AgBaYTe$_{3}$ (Cmcm) by r²SCAN+rVV10 => rigidity modulus 21 GPa, Young's modulus of elasticity 53 GPa
Ni$_{6}$SnSb (Pmm2) by r²SCAN => ρ 9.82 g/cm3, formation energy with respect to competing phases 17 meV per atom, atomisation energy per atom 4.33 eV atom⁻¹, N(E$_{F}$) 0.63 per eV per atom
LaPt$_{2}$In (P6$_{3}$/mmc) by r²SCAN => calculated energy gap 0.0 eV
BaLuCuS$_{3}$ (Cmcm) by HSE => calculated energy gap 2.1 eV
MnHfN$_{2}$ (P2/c) by r²SCAN => calculated energy gap 0.5 eV
KZnAs (P6$_{3}$/mmc) by GGA-PBE => E$_{form}$ -0.5 eV atom⁻¹
LiTi3O5 (Cm), compare: mixture by RPBE => V$_{0}$ (RPBE) 10.10 Å3/atom, formation energy computed using the RPBE functional -2.575 eV atom⁻¹, highest RPBE on-site magnetic moment 0.30 μB
CeYAs (I4/mmm) by r²SCAN => ρ 6.97 g/cm3, formation energy with respect to competing phases 20 meV per atom, atomisation energy per atom 4.85 eV atom⁻¹, N(E$_{F}$) 0.97 per eV per atom
Fe$_{2}$TiCl$_{6}$ (C2/m) by r²SCAN+U+rVV10 => ρ 3.13 g/cm3, formation energy with respect to competing phases 17 meV per atom
Ca$_{3}$Co$_{7}$Ni$_{2}$B$_{6}$ (Cmmm) by r²SCAN => calculated energy gap 0.0 eV
SrRh$_{3}$Pt$_{2}$ (P6/mmm) by r²SCAN => ρ 12.15 g/cm3, formation energy with respect to competing phases 189 meV per atom, atomisation energy per atom 5.20 eV atom⁻¹, N(E$_{F}$) 0.93 per eV per atom
TlYTe$_{2}$ (R$\bar{3}$m) by DD-r²SCANH with spin-orbit coupling => calculated energy gap 1.1 eV
Na$_{4}$Al$_{3}$I$_{13}$ (P$\bar{4}$3m) by GGA-PBE => ρ 1.56 g/cm3, formation energy with respect to competing phases 48 meV per atom, atomisation energy per atom 2.48 eV atom⁻¹
CuMoCl$_{4}$ (P2$_{1}$/c) by r²SCAN+U+rVV10 => ρ 3.80 g/cm3, formation energy with respect to competing phases 68 meV per atom
AgSnF$_{8}$ (C2/c) by r²SCAN => average volume per atom 14 Å3/atom
Ca2Y2S5 (Amm2) by r²SCAN+rVV10 (remark: the crystal is unstable) => ΔE$_{rxn}$ for S(s) loss 1.59 eV per S atom